DFT results

When C2H8AgN2O4Re [P-1] is calculated with r2SCAN+rVV10, the electron effective mass is 9.30 m_e.